First-principles data

Crystal & System & Theory & Remark & Result \\
\hline
clean MgO(100) & Si atom (bonded to H and 3 Cl, and to O of the surface) of intact adsorbed SiHCl3, adsorbed at a surface density of 0.71 × 10¹⁴ per cm² & PBEsol ΔSCF on r²SCAN+rVV10 geometries & its lab check passed, but had no case like this; a bond of the surface opens & core-level Si 2p3/2 binding energy (from the vacuum level of the adsorbate-free surface, calibrated to one measured line) 106.96 eV \\
clean In$_2$O$_3$(111) (bixbyite, space group Ia-3) & Si atom (in Cl2HSi; bonded to H and 2 Cl, and to O of the surface) of reacted SiHCl3 (split into Cl2HSi (on O) and Cl (on In)), adsorbed at a surface density of 0.56 × 10¹⁴ per cm² & HSE06 ΔSCF on r²SCAN+rVV10 geometries & its lab check passed, but had no case like this; other products may be lower & core-level Si 2p3/2 binding energy (from the vacuum level of the adsorbate-free surface, calibrated to one measured line) 108.33 eV \\
NH$_2$/H-terminated AlN(10-10) (one NH$_2$ on each top-layer Al, one H on each top-layer N) & Si atom (bonded to 2 H and 2 Cl, and to 2 N of the surface) of intact adsorbed SiH2Cl2, adsorbed at a surface density of 1.08 × 10¹⁴ per cm² & PBEsol ΔSCF on r²SCAN+rVV10 geometries & its lab check passed, but had no case like this; partly dissociated, with a bond stretched by over 18% & core-level Si 2p3/2 binding energy (from the vacuum level of the adsorbate-free surface, calibrated to one measured line) 105.02 eV \\
bare β-Si3N4(0001) & surface Si atom (bonded to 3 N, and to N of the adsorbate; 0.2 Å below the adsorbate-free surface's top heavy atom; one of 3 alike) beside intact adsorbed Hf(NEtMe)4, coverage 0.67 per nm² & HSE06 ΔSCF on r²SCAN+rVV10 geometries & its lab check passed, but had no case like this; the surface is metastable, as it has a lower form; partly dissociated, with a bond stretched by over 18% & core-level Si 2p3/2 binding energy (from the vacuum level of the adsorbate-free surface, calibrated to one measured line) 107.11 eV; core-level Si 2p3/2 binding-energy shift (relative to the substrate's own line) 0.30 eV \\
clean (100) surface of silicon with p(2×2) ordering of buckled dimers & surface Si atom (bonded to 3 Si, and to N of the adsorbate; 0.4 Å below the adsorbate-free surface's top heavy atom; one of 2 alike) beside intact adsorbed Zr(NEtMe)4, adsorbed at a surface density of 0.42 × 10¹⁴ per cm² & HSE06 ΔSCF on r²SCAN+rVV10 geometries & its lab check passed, but had no case like this; partly dissociated, with a bond stretched by over 18% & core-level Si 2p3/2 binding energy (from the vacuum level of the adsorbate-free surface, calibrated to one measured line) 104.75 eV; core-level Si 2p3/2 binding-energy shift (relative to the substrate's own line) 0.46 eV \\
hydroxylated α-Al$_2$O$_3$(0001) surface with 15.3 bridging OH groups per nm² & Si atom (in SiH; bonded to H, and to 3 O of the surface) of the adsorbed product of the step O-H* + (O)2SiHCl* → (O)3SiH* + HCl (earlier: SiHCl3 binds at O-H and loses Cl as HCl, then the grafted group loses Cl as HCl to another O-H), adsorbed at a surface density of 0.73 × 10¹⁴ per cm² & r²SCAN ΔSCF on r²SCAN+rVV10 geometries & its lab check passed, but had no case like this; the product may have lower forms & core-level Si 2p3/2 binding energy (from the vacuum level of the adsorbate-free surface, calibrated to one measured line) 105.74 eV \\
bare Si0.5Ge0.5(100), with buckled dimers (p(2×2)) & surface Si atom (bonded to 2 Si and Ge, and to Cl of the adsorbate; 0.7 Å below the adsorbate-free surface's top heavy atom) beside reacted AlMe2Cl (split into CH3AlCl (on Ge and Si) and CH3 (on Si)), coverage 0.82 per nm² & r²SCAN ΔSCF on r²SCAN+rVV10 geometries & its lab check passed, but had no case like this; one random arrangement of the alloy; other products may be lower & core-level Si 2p3/2 binding energy (from the vacuum level of the adsorbate-free surface, calibrated to one measured line) 104.96 eV; core-level Si 2p3/2 binding-energy shift (relative to the substrate's own line) 0.75 eV; initial-state part of the Si 2p3/2 shift (relative to the substrate's own line) 0.71 eV; final-state (screening) part of the Si 2p3/2 shift (relative to the substrate's own line) 0.04 eV \\
ZrO$_2$(-111) (monoclinic, hydroxylated, bridging OH at 4.5 nm⁻²) & Si atom (bonded to 2 H and 2 Cl, and to 2 O of the surface) of intact adsorbed SiH2Cl2, adsorbed at a surface density of 0.75 × 10¹⁴ per cm² & PBEsol ΔSCF on r²SCAN+rVV10 geometries & its lab check passed, but had no case like this; at best metastable, as a reacted form is lower; a bond of the surface opens & core-level Si 2p3/2 binding energy (from the vacuum level of the adsorbate-free surface, calibrated to one measured line) 106.11 eV \\
clean 4H-SiC (11-20) & Si atom (in C2H6ClSi; bonded to 2 C and Cl, and to C of the surface) of reacted SiMe3Cl (split into C2H6ClSi (on C and Si) and CH3 (on Si)), adsorbed at a surface density of 0.93 × 10¹⁴ per cm² & r²SCAN ΔSCF on r²SCAN+rVV10 geometries & its lab check passed, but had no case like this; other products may be lower & core-level Si 2p3/2 binding energy (from the vacuum level of the adsorbate-free surface, calibrated to one measured line) 107.06 eV; core-level Si 2p3/2 binding-energy shift (relative to the substrate's own line) 1.53 eV; initial-state part of the Si 2p3/2 shift (relative to the substrate's own line) 0.99 eV; final-state (screening) part of the Si 2p3/2 shift (relative to the substrate's own line) 0.54 eV \\
clean Si-Co-Si trilayer-terminated CoSi$_2$(111) & surface Si atom (bonded to 3 Co and 3 Si, and to Cl of the adsorbate; level with the adsorbate-free surface's top heavy atom; one of 3 alike) beside reacted WCl6 (split into Cl5W (on Co and Si) and Cl (on Si)), adsorbed at a surface density of 0.91 × 10¹⁴ per cm² & r²SCAN ΔSCF on r²SCAN+rVV10 geometries & its lab check passed, but had no case like this; other products may be lower & core-level Si 2p3/2 binding energy (from the Fermi level, calibrated to one measured line) 99.72 eV; core-level Si 2p3/2 binding-energy shift (relative to the substrate's own line) 0.33 eV; initial-state part of the Si 2p3/2 shift (relative to the substrate's own line) 0.33 eV; final-state (screening) part of the Si 2p3/2 shift (relative to the substrate's own line) 0.00 eV \\
La$_2$O$_3$(0001) (hexagonal phase, clean surface) & Si atom (in SiH3; bonded to 3 H, and to O of the surface) of reacted Si2H6 (split into SiH3 (on O) and SiH3 (on La)), adsorbed at a surface density of 0.83 × 10¹⁴ per cm² & PBEsol ΔSCF on r²SCAN+rVV10 geometries & its lab check passed, but had no case like this; other products may be lower; a little less sure, as it converged slowly & core-level Si 2p3/2 binding energy (from the vacuum level of the adsorbate-free surface, calibrated to one measured line) 105.71 eV \\
HfO$_2$ (amorphous, 6.7 surface OH per nm²) & Si atom (bonded to F and 3 C) of intact adsorbed SiMe3F, adsorbed at a surface density of 0.84 × 10¹⁴ per cm² & r²SCAN ΔSCF on r²SCAN+rVV10 geometries & its lab check passed, but had no case like this; one small patch, and a learned potential made the glass & core-level Si 2p3/2 binding energy (from the vacuum level of the adsorbate-free surface, calibrated to one measured line) 106.60 eV \\